compound & symmetry & case & theory & remark & result \\
\hline
NH overlayer on Ir(211) & - & supercell area of 1.09 nm² & rev-vdW-DF2 & - & eΦ at an adsorbate coverage of 0.9 per nm² 5.17 eV; average Bader charge per adsorbate at a coverage of 0.9 nm⁻² -0.50 e; eΦ at an adsorbate coverage of 3.7 per nm² 4.40 eV; average Bader charge per adsorbate at a coverage of 3.7 nm⁻² -0.52 e; eΦ at an adsorbate coverage of 5.5 per nm² 3.95 eV; average Bader charge per adsorbate at a coverage of 5.5 nm⁻² -0.54 e \\
Cl/Ru(0001) with 1.3 Cl atoms nm⁻² adsorbed on the originally clean surface & - & 0.76 nm² supercell & RPBE//r2SCAN+rVV10 & r2SCAN+rVV10 missed its lab check on level shifts & electron work function 4.76 eV; Δφ vs. the unmodified surface -0.04 eV \\
Cu & Fm$\bar{3}$m, No. 225 & isolated [100] wire in vacuum, 0.61 nm in diameter,, 9-atom repeat unit & r2SCAN & this method missed its lab check on elements' work functions & Φ 4.26 eV \\